| crystal | space group | system | method | remark | calculated electronic band gap [eV] |
|---|---|---|---|---|---|
| BiMnCuSe$_{3}$(100) surface | P2$_{1}$/m | thickness t = 15.1 Å | HSE06 | not the ground state | 0.68 |
| MnFe2Ni | I4/mmm | (100) surface, 5.2 Å film | BEEF-vdW | - | 0.00 |
| Ir3Rh | P63/mmc | (0001) surface, 11.0 Å film | HSEsol | - | 0.00 |
| CsI$_{2}$Br | Pnma | - | HSE06 | - | 3.00 |
| Mg2CdHgSe4 | P3m1 | (11-20) surface, 8.6 Å film | HSEsol | - | 2.38 |
| Ni$_{3}$PtFeMn | P4mm | - | PBEsol+DMFT | - | 0.00 |
| Pt$_{3}$TeS$_{4}$Se | R3 | - | HSE06+D3 | - | 0.63 |
| Ni$_{4}$NbP$_{2}$(001) surface | P4$_{2}$/mnm | thickness t = 7.0 Å | PBEsol | - | 0.00 |
| CuNiSc(110) surface | I4mm | thickness t = 9.0 Å | r²SCAN | - | 0.00 |
| Mo$_{2}$Hf$_{2}$C$_{3}$ | C2/m | - | HSE12s | - | 0.00 |
| Ga$_{2}$CdSiAs$_{4}$ | I$\bar{4}$2m | - | evGW0@r²SCAN | - | 1.37 |
| AgFeZr$_{4}$ | - | (110) thin film, approximately 9 Å thick, with Ti on the outermost Zr sites | HSE06 | - | 0.00 |